DFT results

Task: estimate the DFT-HSE06 result for AgCaF5 (P-1) (remark: the magnetic order is undecided).
Answer: total magnetic moment per atom 0.00 μ_B/atom

Task: estimate the DFT-r2SCAN result for L12 FeNi3 (Pm-3m).
Answer: bulk modulus 210 GPa